formula & space group & system & method & remark & E_surf [J m⁻²] \\
\hline
chromium silicide CrSi & P6_3/mmc, No. 194 & (11-20)-oriented surface, 6.2-Å-thick slab & DFT-PBE & doubtful & 0.5 \\
calcium palladium silicide CaPd2Si2 & I4/mmm, No. 139 & (100)-oriented surface, 6.2-Å-thick slab & DFT (LDA) & - & 1.5 \\
ZnSiN2 & P3m1, No. 156 & (11-20)-oriented surface, 7.7-Å-thick slab & DFT-PBEsol & doubtful: it includes the strain energy of another functional's geometry & 1.4 \\
α-quartz GeO2 & - & (0001)-oriented surface, 11.4-Å-thick slab & DFT-r2SCAN & doubtful: it includes the strain energy of another functional's geometry & 0.7 \\